* InTa3C (space group Cmcm, no. 63): PBEsol formation enthalpy -0.29 eV/atom